First-principles data

L12 NbRu3 (Pm-3m), As substituting for Ru, 1 in 24 by HSE => density of states within about 0.4 eV of the Fermi energy 0.757 states/eV per atom
triclinic Ba3Pt4Zn7 intermetallic (P-1, no. 2), neutral interstitial Zn (Zn_i), 28-atom cell by r2SCAN+D3(BJ) => density of states within about 0.4 eV of the Fermi energy 0.406 states/eV per atom
In5P3As2 (C2/m), Se substituting for P (site 2 of 2), 1 in 9 by r2SCAN-L => density of states within about 0.4 eV of the Fermi energy 0.425 states/eV per atom
rhombohedral tantalum aluminum carbide (Ta2AlC) (R3m, no. 160), neutral H interstitial (H_i), 28-atom cell by HISS => density of states within about 0.4 eV of the Fermi energy 0.252 states/eV per atom
orthorhombic titanium molybdenum germanide (TiMo2Ge6) (C222, no. 21) by vdW-DF2 => density of states within about 0.4 eV of the Fermi energy 0.422 states/eV per atom
hexagonal Ti3Co2Al3 intermetallic (P-62m, no. 189), neutral Ti antisite on the Al site (Ti_Al), 24-atom cell by HSE => density of states within about 0.4 eV of the Fermi energy 0.445 states/eV per atom
Pb3Sn2HgTe6 (Pm), neutral Sn vacancy (site 1 of 2), 24-atom cell by HSE12 => density of states within about 0.4 eV of the Fermi energy 0.281 states/eV per atom
hexagonal yttrium indium tin carbide (Y4InSnC2) (P-6m2, no. 187), neutral interstitial Sn (Sn_i), 32-atom cell by OFR2 => density of states within about 0.4 eV of the Fermi energy 0.385 states/eV per atom
rhombohedral perovskite LaCuO3, Y at the La position (Y_La), 1 in 8 by optB88-vdW => density of states within about 0.4 eV of the Fermi energy 0.251 states/eV per atom
orthorhombic nickel zinc oxide (NiZn2O4) (Imma, no. 74), neutral vacant Zn site (Va_Zn) (6-fold site), 28-atom cell by r²SCAN => density of states within about 0.4 eV of the Fermi energy 0.361 states/eV per atom
trigonal zirconium tantalum aluminum carbide (Zr2Ta2AlC3) (P3m1, no. 156) by r²SCAN => density of states within about 0.4 eV of the Fermi energy 0.314 states/eV per atom
tetragonal cerium osmium silicide (CeOsSi3) (I4mm, no. 107), neutral vacant Ce site (Va_Ce), 25-atom cell by r²SCAN (remark: doubtful) => density of states within about 0.4 eV of the Fermi energy 0.972 states/eV per atom